Computed values

## m-hafnium(IV) oxide, (v_O + Sn_Hf) complex, O site, CN = 3 (Hf), d_avg = 2.08 Å, M = 0 μB (q = +2), 1 μB (q = +1), metastable at q = +2
DFT-r2SCAN results
remark: one charge is never the lowest (negative U); such barriers missed their lab check, and real ones can be far lower
ΔEb for electron capture, q = +2 (classical, from potential energy curves along the configuration coordinate): 0.19 eV
activation barrier for capture of an electron at charge +2, Marcus model: 0.14 eV

## indium gallium zinc oxide (space group No. 10), Fᵢ defect, no cation disorder, net spin moment 2 μB in charge state +1 and 1 μB in charge state 0, charge state 0 being a metastable configuration
HISS results
remark: the same atoms are lower as another defect; from an extrapolated curve; such barriers missed their lab check, and real ones can be far lower
ΔEb for electron capture, q = +1 (classical, from potential energy curves along the configuration coordinate): 0.72 eV
activation barrier for capture of an electron at charge +1, Marcus model: 0.50 eV
classical h⁺ capture barrier (CCD curve crossing, q_initial = 0): 0.05 eV
Marcus hole-capture barrier, q = 0: 0.05 eV

## α-quartz SiO2 (space group P3221), Pt on Si's site, net spin 1 μB at charge -1 and 0 μB at charge -2, in a metastable form at charge -2
DFT-HSE06 results
remark: the carrier changes its orbital on the way; such barriers missed their lab check, and real ones can be far lower
ΔEb for electron capture, q = -1 (classical, from potential energy curves along the configuration coordinate): 0.37 eV
activation barrier for capture of an electron at charge -1, Marcus model: 0.38 eV

## wurtzite gallium mononitride (space group No. 186), v_Ga defect, spin magnetic moments of 2 and 1 μB in charge states -1 and -2, respectively
DFT-r2SCAN results
remark: from an extrapolated curve; such barriers missed their lab check, and real ones can be far lower
classical h⁺ capture barrier (CCD curve crossing, q_initial = -2): 1.18 eV

## hexagonal lanthanum sesquioxide, v_La defect, spin magnetic moments of 1 and 0 μB in charge states -2 and -3, respectively
HISS results
remark: one charge is never the lowest (negative U); the host also self-traps holes; from an extrapolated curve; such barriers missed their lab check, and real ones can be far lower
classical h⁺ capture barrier (CCD curve crossing, q_initial = -3): 0.01 eV
Marcus hole-capture barrier, q = -3: 0.00 eV

## alpha-Al2O3 (space group R-3c), P on O's site, net spin 0 μB at charge +3 and 1 μB at charge +2, in a metastable form at charge +2
DFT-HSE06 results
remark: it has rearranged away from the named sites; one charge is never the lowest (negative U); such barriers missed their lab check, and real ones can be far lower
ΔEb for electron capture, q = +3 (classical, from potential energy curves along the configuration coordinate): 1.13 eV
activation barrier for capture of an electron at charge +3, Marcus model: 0.43 eV
Marcus hole-capture barrier, q = +2: 1.20 eV

## zinc-blende gallium monophosphide, Ru_Ga defect, spin magnetic moments of 1 and 2 μB in charge states 0 and -1, respectively
DFT-HSE06 results
remark: the spin is unsure; from an extrapolated curve; such barriers missed their lab check, and real ones can be far lower
ΔEb for electron capture, q = 0 (classical, from potential energy curves along the configuration coordinate): 0.63 eV
classical h⁺ capture barrier (CCD curve crossing, q_initial = -1): 1.91 eV

## diamond-cubic germanium, N_Ge defect, spin magnetic moments of 0 and 1 μB in charge states +1 and 0, respectively
DFT-HSE06 results
remark: from an extrapolated curve; such barriers missed their lab check, and real ones can be far lower
ΔEb for electron capture, q = +1 (classical, from potential energy curves along the configuration coordinate): 2.01 eV

## zinc-blende SiGe (space group No. 216), Mnᵢ defect, ordered-alloy cell, N↑ − N↓ equivalent to 5 μB with defect charge +2 and 4 μB with defect charge +1
DFT-r2SCAN results
remark: the carrier changes its orbital on the way; from an extrapolated curve; such barriers missed their lab check, and real ones can be far lower
ΔEb for electron capture, q = +2 (classical, from potential energy curves along the configuration coordinate): 1.29 eV

## beta-trisilicon tetranitride (space group No. 176), Pd_Si defect, spin magnetic moments of 3 and 2 μB in charge states -1 and -2, respectively
HISS results
remark: the spin is unsure; from an extrapolated curve; such barriers missed their lab check, and real ones can be far lower
classical h⁺ capture barrier (CCD curve crossing, q_initial = -2): 1.95 eV

## cubic diindium trioxide, (Hᵢ + v_O) complex, net spin moment: 1 μB for charge +2, 0 μB for charge +1, metastable defect configuration for charge +1
DFT-HSE06 results
remark: one charge is never the lowest (negative U); the pair isn't bound at some charges; from an extrapolated curve; such barriers missed their lab check, and real ones can be far lower
ΔEb for electron capture, q = +2 (classical, from potential energy curves along the configuration coordinate): 0.03 eV
activation barrier for capture of an electron at charge +2, Marcus model: 0.04 eV

## wurtzite zinc monoxide, Mn_Zn defect, spin magnetic moments of 4 and 5 μB in charge states +1 and 0, respectively
DFT-r2SCAN results
remark: such barriers missed their lab check, and real ones can be far lower
ΔEb for electron capture, q = +1 (classical, from potential energy curves along the configuration coordinate): 0.01 eV

## beta-gallium sesquioxide (space group No. 12), C_O defect, O site, CN = 3 (Ga), d_avg = 1.91 Å, M = 1 μB (q = +3), 0 μB (q = +2), metastable at q = +2
HISS results
remark: it has rearranged away from the named sites; one charge is never the lowest (negative U); such barriers missed their lab check, and real ones can be far lower
ΔEb for electron capture, q = +3 (classical, from potential energy curves along the configuration coordinate): 0.01 eV
activation barrier for capture of an electron at charge +3, Marcus model: 0.02 eV

## disilicon dinitride oxide (space group No. 36), Hᵢ defect, spin magnetic moments of 1 and 0 μB in charge states 0 and -1, respectively
DFT-r2SCAN results
remark: one charge is never the lowest (negative U); one vibration describes it poorly; such barriers missed their lab check, and real ones can be far lower
ΔEb for electron capture, q = 0 (classical, from potential energy curves along the configuration coordinate): 0.28 eV
activation barrier for capture of an electron at charge 0, Marcus model: 0.07 eV
Marcus hole-capture barrier, q = -1: 0.02 eV

## hafnium zirconate (space group No. 7), v_Zr defect, net spin moment: 0 μB for charge -2, 1 μB for charge -3, metastable defect configuration for charge -3
HISS results
remark: a lower electronic state was found; one charge is never the lowest (negative U); one vibration describes it poorly; the host also self-traps holes; such barriers missed their lab check, and real ones can be far lower
classical h⁺ capture barrier (CCD curve crossing, q_initial = -3): 0.52 eV

## diamond cubic elemental silicon, Irᵢ defect, spin magnetic moments of 1 and 0 μB in charge states 0 and -1, respectively
DD-r²SCAN results
remark: from an extrapolated curve; such barriers missed their lab check, and real ones can be far lower
classical h⁺ capture barrier (CCD curve crossing, q_initial = -1): 0.38 eV